Calculated properties

According to optB88-vdW//rev-vdW-DF2, the elementary step CH3CH2OH* → CH3CHOH* + H* on F-covered Mo(110) with 10.7 preadsorbed F atoms per nm² (lateral cell area: 1.12 nm²) (remark: not checked against measurements; the layer rearranges into a higher form than its reference, and a lower one may exist; the layer has a lower arrangement that the search missed) has a ΔE of reaction with adsorbates at infinite separation of 0.36 eV.
At the r²SCAN+rVV10//rev-vdW-DF2 level, the dissociation of cyclo[CH(O)CHCH2CH2CHCH]* into chd* and O* on the Ir(211) surface (chd: 1,3-cyclohexadiene) (remark: not checked against measurements) shows a ΔE of reaction with adsorbates at infinite separation of -1.64 eV.
At the rev-vdW-DF2 level, the transformation of surface-bound MoO(NH)Cl3 into surface-bound MoO(HCl)NCl2 on the Mo/N-terminated (001) facet of β-phase Mo2N (remark: this method puts whole depositions too far uphill) shows a ΔE of reaction with adsorbates at infinite separation of 1.44 eV.
According to RPBE//r²SCAN+rVV10, the etch step (*O)(*Si)(*SiH)SiH + F2(g) → (*O)(*SiH)SiHF + *SiF (F2 breaking the Si-Si back bond; O inserted in one of its back bonds) on Si(100)-(2×1), with one H on each dimer atom (1.18 nm² cell) (remark: not checked against measurements) has a relative energy of the product (separated reactants = 0) of -6.74 eV.